First-principles data

Formula  Case  Theory  Result
Li+Ti co-substituted rocksalt GaN (cation-site fractions: 12.5% Li, 25% Ti)  zero pressure, one Ga30Ti12Li6N48 SQS  r2SCAN+rVV10  mean Bader charge of Ga 1.74 e; mean Bader charge of Li 0.89 e; mean Bader charge of Ti 2.09 e; mean Bader charge of N -1.72 e
GaN in the flat-layer P6_3/mmc-type hexagonal structure (planarity imposed), with Li on 4.17% and Nb on 4.17% of cation sites  zero pressure, one Ga44Li2Nb2N48 SQS  r2SCAN+rVV10  mean Bader charge of Ga 1.70 e; mean Bader charge of Li 0.88 e; mean Bader charge of Nb 2.41 e; mean Bader charge of N -1.70 e
rock salt GaN with Be on 4.17% of the cation sites and Hf on 4.17% of the cation sites  stress-free, one quasi-random Ga44Be2Hf2N48 cell  r2SCAN+rVV10  mean Bader charge of Ga 1.75 e; mean Bader charge of Hf 2.46 e; mean Bader charge of Be 1.73 e; mean Bader charge of N -1.78 e
Be+Ge co-substituted rocksalt GaN (cation-site fractions: 12.5% Be, 12.5% Ge)  zero pressure, one Ga36Be6Ge6N48 SQS  r2SCAN+rVV10  mean Bader charge of Ga 1.76 e; mean Bader charge of Ge 2.13 e; mean Bader charge of Be 1.73 e; mean Bader charge of N -1.80 e
lithium- and tantalum-codoped wurtzite GaN, with 4.17% and 4.17% of cation sites occupied, respectively  zero pressure, one Ga44Li2Ta2N48 SQS  r2SCAN+rVV10  mean Bader charge of Ga 1.67 e; mean Bader charge of Li 0.88 e; mean Bader charge of Ta 2.52 e; mean Bader charge of N -1.67 e
Li-Ta codoped zincblende GaN with 12.5% and 12.5% of the cations replaced, respectively  zero pressure, one Ga36Li6Ta6N48 SQS  r2SCAN+rVV10  mean Bader charge of Ga 1.64 e; mean Bader charge of Ta 2.47 e; mean Bader charge of Li 0.88 e; mean Bader charge of N -1.65 e
Mg+Mo co-substituted rocksalt GaN (cation-site fractions: 6.25% Mg, 2.08% Mo)  zero pressure, one Ga44Mg3MoN48 SQS  r2SCAN+rVV10  mean Bader charge of Ga 1.75 e; mean Bader charge of Mg 1.72 e; mean Bader charge of Mo 2.33 e; mean Bader charge of N -1.76 e